Computed values

In3B2PAs4 (Imm2); GGA-PBEsol; N(E) within ~0.2 eV of EF: 0.084 states/eV per atom
Ba2Ag4Sn3Pb (P-4m2); r²SCAN; N(E) within ~0.2 eV of EF: 0.469 states/eV per atom